Calculated properties

Formula & Space group & System & Theory & Quadrupole coupling eQVzz/h of ⁹¹Zr [MHz] & Net spin on the atom (in its Voronoi cell) [electrons] \\
\hline
HfZrO4 & Pc & Sr on Hf's site next to a vacancy of O, polar orthorhombic phase, Hf and Zr in alternate (001) planes, charge -1, spin 1/2, on the O site with 2 Hf and 1 Zr at a mean 2.11 Å, about C1 symmetry, nucleus: Zr with 6 O at 2.03 to 2.24 Å, with the most spin & DD-PBE0 on HSE06 geometries & -51.8 & 0.321 \\